Computed values

CuInSiTe4 in #82 / r²SCAN+rVV10 / mass density: 5.51 g/cm^3 / E_hull (compound itself excluded from the hull): 18 meV per atom / cohesion energy: 3.31 eV/atom
Hg2P4SiSn in #82 / HSE / theoretical energy gap: 1.2 eV
Ga3La2Pt4 in #64 / r²SCAN / mass density: 12.23 g/cm^3 / E_hull (compound itself excluded from the hull): 46 meV per atom / cohesion energy: 5.39 eV/atom / DOS(E_F): 0.50 per eV per atom
CuSeY2 in #63 / r²SCAN+rVV10 / κ-weighted median phonon MFP (r2SCAN, BTE, 300 K): 14.4 nm / four-phonon contribution to the total scattering rate of heat-carrying phonons at room temperature (BTE, r2SCAN): 16.1 %
Sn3Ti2 in #83 / r²SCAN / volume per atom: 21 Å^3/atom
Ba3In3N5 in #15, (001) slab / r²SCAN / specific surface energy: 0.7 J/m^2
Si2Zr3 in #127 / rev-vdW-DF2 / formation energy per atom: -0.9 eV/atom [lab value: formation enthalpy = -92 kcal/mol (tetragonal)]
MnPt8 in #139 / r²SCAN / formation energy per atom: -0.2 eV/atom
D03 tricopper antimonide / G₀W₀@r²SCAN / G0W0 quasiparticle lifetime of electrons 2 eV above the Fermi level: 12.4 fs / inelastic mean free path (IMFP) of 2 eV electrons from G₀W₀: 13.5 nm / inelastic mean free path (IMFP) of 5 eV electrons from G₀W₀: 3.5 nm / G0W0 hole lifetime at 2 eV: 16.2 fs / G0W0 hole inelastic mean free path at 2 eV: 10.0 nm
AuCs2Hg in #38 / r²SCAN / magnetization M: 0.0 μB per atom
trirutile-type magnesium tantalate / r²SCANh / ε_s: 30 [lab value: static permittivity = 30.3 (ceramic, at microwave frequencies)]
V2Cr2C3 in Cmcm / r²SCAN / mass density: 6.12 g/cm^3 / E_hull (compound itself excluded from the hull): 81 meV per atom / cohesion energy: 5.86 eV/atom / DOS(E_F): 0.53 per eV per atom